Simulation summary

Calculations on the (113) tetragonal Ni4Zn2AlGe surface (P4/mmm) (no spin) with PBEsol yield a work function of 4.69 eV.

Calculations on rhombohedral Zr19Te20 (R3m) with PBEsol yield a formation enthalpy of -0.97 eV/atom.